DFT-LDA predicts that Sc4Ga5Al [P4/m] has a mean density of states in a window of roughly ±0.4 eV centred on E_F of 0.499 states/eV per atom.
DFT (PBEsol) predicts that a Sb-on-Pt substitution (Sb_Pt) in CsHPtF6 [C2, #5] (sublattice concentration 1/4) has a substitution energy E_sub of -3.4 eV.
HSE06 hybrid DFT predicts that a Zn-on-Fe substitution (Zn_Fe) (next to 4 Fe and 4 Sn) in Fe3Sn [Fm-3m, #225] (16.7% Zn-doped) has a mean density of states in a window of roughly ±0.4 eV centred on E_F of 0.277 states/eV per atom, a degree of spin polarisation around E_F of -34.96 %, a net spin magnetic moment per cell of 13.5 Bohr magnetons and a highest spin magnetic moment among all atomic sites of 2.910 Bohr magnetons.
DFT (PBEsol) predicts that a Sb-on-Te substitution (Sb_Te) (site 3 of 3) in Cu2SiTe3 [Cc, #9] (sublattice concentration 1/18) has a calculated energy separation between the highest filled and lowest empty states of 0.000 eV.
r2SCAN+SOC predicts that the bct Sn (101) surface [I4/mmm, #139] (t_film = 15.4 Å) has a mean density of states in a window of roughly ±0.2 eV centred on E_F of 0.557 states/eV per atom.
r2SCAN meta-GGA gives an O-on-C substitution (O_C) (site 1 of 2) in Ti5C3P2 [R-3m, #166] (sublattice concentration 1/12) a substitution energy E_sub of -3.5 eV.
DFT (PBEsol) gives FrKI2 [R-3m, #166] a single-crystal elastic constant C13 of 9.20 GPa, a single-crystal elastic constant C33 of 15.39 GPa, a single-crystal elastic constant C44 of 8.86 GPa, a Poisson's ratio (Hill) of 0.300, a polycrystalline longitudinal sound velocity of 2.023 km s⁻¹ and a polycrystalline shear wave velocity of 1.081 km s⁻¹.
MS-B86bl gives Gd substituting for Ca in cubic CaSiO3 perovskite [Pm-3m] (1 in 8) (remark: doubtful) a net spin magnetic moment per cell of 6.605 Bohr magnetons and a highest spin magnetic moment among all atomic sites of 6.406 Bohr magnetons.